Simulation summary

Q: What does r²SCAN give for Mo substituting for Cu at the (211) twin boundary in θ-CuAl2 (one solute atom per 0.74 nm²) (remark: not checked against measurements; may depend strongly on the coverage)?
A: The free-surface minus interface segregation energy per solute atom (Rice-Wang, negative = embrittling), with the most stable site on either fracture surface is 0.07 eV, the change in work of separation per area, solute in the most favourable surface site on either side of the fracture is 0.02 J/m2 and the fracture-surface segregation energy, lowest over the sites of both surfaces, relative to substitutional solute in bulk CuAl2 (negative = attractive) is -0.72 eV.

Q: What does r²SCAN give for Ti substituting for Al at the Σ7 (321)[-111] symmetric tilt grain boundary in CsCl-type RuAl (one segregated atom for every 1.00 nm² of boundary) (remark: not checked against measurements; the host has moments that may be an artifact)?
A: The free-surface minus interface segregation energy per solute atom (Rice-Wang, negative = embrittling), with the most stable site on either fracture surface is -0.05 eV, the change in work of separation per area, solute in the most favourable surface site on either side of the fracture is -0.01 J/m2 and the fracture-surface segregation energy, lowest over the sites of both surfaces, relative to substitutional solute in bulk RuAl (negative = attractive) is -0.02 eV.

Q: What does RPBE give for C substituting for Si at the coincidence interface of Si-terminated NiSi2(111) with Si-terminated 3C-SiC(111) (one solute atom per 1.13 nm², matched at 9:13 surface cells, rotated by 13.9°, SiC strained by 2.9% and 2.9%) (remark: the same calculation in r2SCAN missed its lab check; an idealized interface, with no sites tried inside the SiC; the conductor would break within itself first; includes a transfer of charge that parted faces wouldn't have)?
A: The Rice-Wang change in work of separation per solute atom, solute on the SiC fracture surface (negative if embrittling) is -0.34 eV.

Task: estimate the GGA-PBEsol result for substitutional Ti on an Si site at the coincidence interface between tetragonal MoSi2(110) and Si-terminated cubic 3C-SiC(111) (area per solute 0.71 nm², supercell with 4:9 surface cells, rotation angle 0.1°, in-plane strains in SiC of -2% and -2.3%) (remark: the same calculation in r2SCAN missed its lab check; an idealized interface, with no sites tried inside the SiC).
Answer: Rice-Wang change in work of separation per solute atom, solute on the MoSi2 fracture surface (negative if embrittling) 0.64 eV

Task: estimate the RPBE result for substitution of Si by Cl at the coincidence interface formed by the Si-terminated (111) surface of CoSi2 and the Ta-terminated (0001) surface of WC-type TaN (area per solute 0.86 nm², supercell with 7:12 surface cells, rotation angle 10.9°, in-plane strains in TaN of -2.2% and -2.2%) (remark: the same calculation in r2SCAN missed its lab check; an idealized interface, with no sites tried inside the TaN; the conductor would break within itself first).
Answer: Rice-Wang change in work of separation per solute atom, solute on the TaN fracture surface (negative if embrittling) -3.74 eV

Task: estimate the RPBE result for P segregated to the coincidence interface between Ru(0001) and TiN(001) (area per solute 1.01 nm², supercell with 16:11 surface cells, rotation angle 4.3°, in-plane strains in TiN of 3.1% and -0.2%) (remark: the same calculation in r2SCAN missed its lab check; an idealized interface, with no sites tried inside the TiN).
Answer: Rice-Wang change in work of separation per solute atom, solute on the TiN fracture surface (negative if embrittling) 1.53 eV

Task: estimate the RPBE result for Cu at the coincidence interface of Rh(111) with β-Si3N4(0001) (one solute atom per 1.56 nm², matched at 25:3 surface cells, rotated by 30°, Si3N4 strained by 2% and 2%) (remark: the same calculation in r2SCAN missed its lab check; an idealized interface, with no sites tried inside the Si3N4; the fracture surfaces are metastable; includes a transfer of charge that parted faces wouldn't have).
Answer: Rice-Wang change in work of separation per solute atom, solute on the Si3N4 fracture surface (negative if embrittling) 0.83 eV

Q: What does GGA-PBEsol give for W substituting for Sc at the coincidence interface of Al3Sc(111) with N-terminated TiN(111) (one solute atom per 0.87 nm², matched at 1:4 surface cells, rotated by 0°, TiN strained by -3.4% and -3.4%) (remark: the same calculation in r2SCAN missed its lab check; an idealized interface, with no sites tried inside the TiN; the conductor would break within itself first)?
A: The Rice-Wang change in work of separation per solute atom, solute on the Al3Sc fracture surface (negative if embrittling) is -0.74 eV.

Task: estimate the r²SCAN result for Co on Cu sites at the coincidence-matched interface of TiN(001) with Al-terminated θ-CuAl2(001) (area per solute 0.72 nm², supercell with 1:4 surface cells, rotation angle 0°, in-plane strains in TiN of 0.3% and 0.3%) (remark: this method missed its lab check; an idealized interface, with no sites tried inside the TiN).
Answer: Rice-Wang change in work of separation per solute atom, solute on the TiN fracture surface (negative if embrittling) 4.70 eV and ΔW_sep (solute on the TiN fracture surface) 1.05 J/m2

Q: What does GGA-PBEsol give for zirconium replacing Hf at the (101) twin boundary in monoclinic HfO2 (charge state 0, single solute atom in a 0.82 nm² boundary cell) (remark: not checked against measurements)?
A: The free-surface minus interface segregation energy per solute atom (Rice-Wang, negative = embrittling), with the most stable site on either fracture surface is -0.05 eV.

Q: What does RPBE give for Cu(Nb) Σ11 (113)/[1-10] symmetric tilt grain boundary, fcc Cu host with Nb at the boundary (one segregated atom for every 0.85 nm² of boundary) (remark: only its sign in r2SCAN was checked against measurements)?
A: The Rice-Wang ΔW_sep per solute, no solute migration to a better surface site after cleavage (< 0 embrittling) is 1.08 eV.

Q: What does GGA-PBEsol give for Al-site Sn at the [1-10] symmetric tilt Σ3 (111) grain boundary in CsCl-type NiAl (one segregated atom for every 0.57 nm² of boundary) (remark: not checked against measurements; the fracture surfaces are metastable)?
A: The free-surface minus interface segregation energy per solute atom (Rice-Wang, negative = embrittling), with the most stable site on either fracture surface is -1.20 eV.

Q: What does r²SCAN give for Zn at the coincidence interface of Cu(111) with Al-terminated wurtzite AlN(0001) (one solute atom per 0.72 nm², matched at 13:9 surface cells, rotated by 13.9°, AlN strained by -2.2% and -2.2%) (remark: this method missed its lab check; an idealized interface, with no sites tried inside the AlN; the conductor would break within itself first; includes a transfer of charge that parted faces wouldn't have)?
A: The Rice-Wang change in work of separation per solute atom, solute on the AlN fracture surface (negative if embrittling) is 0.36 eV and the ΔW_sep (solute on the AlN fracture surface) is 0.08 J/m2.

Q: What does r²SCAN give for Sn at the metal/ceramic-type coincidence boundary joining Ir(111) to the Si-terminated (111) face of 3C-SiC (area per solute 0.77 nm², supercell with 4:3 surface cells, rotation angle 30°, in-plane strains in SiC of 1.9% and 1.9%) (remark: this method missed its lab check; an idealized interface, with no sites tried inside the SiC; the conductor would break within itself first; includes a transfer of charge that parted faces wouldn't have)?
A: The Rice-Wang change in work of separation per solute atom, solute on the SiC fracture surface (negative if embrittling) is -1.17 eV and the ΔW_sep (solute on the SiC fracture surface) is -0.24 J/m2.

Q: What does RPBE give for Ar at the Σ13 (510)[001] symmetric tilt grain boundary in bcc Mo (one solute atom per 0.76 nm²) (remark: only its sign in r2SCAN was checked against measurements)?
A: The Rice-Wang ΔW_sep per solute, no solute migration to a better surface site after cleavage (< 0 embrittling) is -6.05 eV.

Q: What does rev-vdW-DF2 give for Ni at the coincidence interface of Rh(111) with two sheets of graphene (one solute atom per 0.81 nm², matched at 13:16 surface cells, rotated by 13.9°, graphene strained by -1.6% and -1.6%) (remark: the same calculation in r2SCAN missed its lab check; an idealized interface, with no sites tried inside the graphene)?
A: The Rice–Wang ΔW_sep per solute atom (solute on the graphene fracture surface, < 0 if embrittling) is 3.28 eV.

Q: What does RPBE give for In at the Mo(110)/TaN(0001) coincidence interface with Ta-terminated WC-type TaN (area per solute 1.05 nm², supercell with 15:14 surface cells, rotation angle 0.4°, in-plane strains in TaN of 1.4% and -0.7%) (remark: the same calculation in r2SCAN missed its lab check; an idealized interface, with no sites tried inside the TaN)?
A: The Rice-Wang change in work of separation per solute atom, solute on the TaN fracture surface (negative if embrittling) is -1.58 eV.

Task: estimate the GGA-PBEsol result for interfacial In in the Ru(0001)/β-Si3N4(0001) coincidence-lattice supercell (area per solute 1.58 nm², supercell with 25:3 surface cells, rotation angle 30°, in-plane strains in Si3N4 of 2.6% and 2.6%) (remark: the same calculation in r2SCAN missed its lab check; an idealized interface, with no sites tried inside the Si3N4; the fracture surfaces are metastable).
Answer: solute-induced change in the work of separation per solute atom in the Rice-Wang model, solute on the Ru side after fracture (negative = embrittling) -1.01 eV

Q: What does GGA-PBEsol give for a Ru_Ni substitutional defect at the Σ5 (210)[001] symmetric tilt GB in NiSi2 (fluorite) (one segregated atom for every 1.30 nm² of boundary) (remark: not checked against measurements; the cut leaves faces that lie above the crystal's plain ones)?
A: The free-surface minus interface segregation energy per solute atom (Rice-Wang, negative = embrittling), with the most stable site on either fracture surface is 0.62 eV.